Calculated properties

r²SCAN on r²SCAN+rVV10 geometries predicts that a Nb atom (bonded to 5 O, and to O of the surface) of intact adsorbed Nb(OEt)5 on hydroxylated α-Al2O3(0001) termination with 15.3 μ-OH/nm² (adsorbed at a surface density of 0.73 × 10¹⁴ per cm²) (remark: less sure, as electrons probably drifted into a level that the hole pulls down) has a net Bader charge of the core-ionized niobium atom, core-hole charge included of 2.64 e and a number of electrons gained by the adsorbate on core-hole formation from Bader analysis, which overestimates the charge transfer of 0.22.

DFT (r2SCAN) predicts that diffusion of interstitial Nb in cubic zirconium carbide in No. 225 has a QTAIM (Bader) net atomic charge of Nb at the saddle point of 1.17 e, a magnetic moment of Nb at the transition state of 0 μB, a saddle-point relaxation volume of 28.0 Å^3, a closest Nb-C contact in the saddle-point configuration of 2.00 Å and a closest Nb-Zr contact in the saddle-point configuration of 2.26 Å.

DFT (r2SCAN) gives the Nb interstitial in orthorhombic zirconium disilicide in No. 63 a Nb Bader charge of 0.18 e, a Nb site moment, m(Nb) of 0 μB, an Ω_rel of 29.3 Å^3, a shortest Nb-Si interatomic distance of 2.38 Å and a shortest Nb-Zr interatomic distance of 2.89 Å.